Computed values

GaN (P63/mmc) was studied in GGA-PBE, where its energy difference ΔE with respect to the wurtzite phase equals 607.9 meV per atom. Within GGA-PBEsol, AlN (Fm-3m) (remark: doubtful: it includes the strain energy of another functional's geometry) is found to have an energy difference ΔE with respect to the wurtzite phase of 102.5 meV per atom. WN (F-43m) was studied in GGA-PBE (remark: doubtful: it includes the strain energy of another functional's geometry), where its energy difference ΔE with respect to the wurtzite phase equals 280.9 meV per atom. BP (P-6m2) (initially P-6m2) was studied in MACE-MPA-0 (machine-learned potential) (remark: doubtful: it includes the strain energy of another functional's geometry), where its energy difference ΔE with respect to the wurtzite phase equals 400.1 meV per atom. Within WC, AlP (P-6m2) (remark: doubtful: it includes the strain energy of another functional's geometry) is found to have an energy difference ΔE with respect to the wurtzite phase of 420.8 meV per atom. B1 CdS was studied in WC (remark: doubtful: it includes the strain energy of another functional's geometry), where its energy difference ΔE with respect to the wurtzite phase equals 74.92 meV per atom. InN (P-6m2) was studied in PET-OMAD-S (machine-learned potential), where its energy difference ΔE with respect to the wurtzite phase equals 503.3 meV per atom.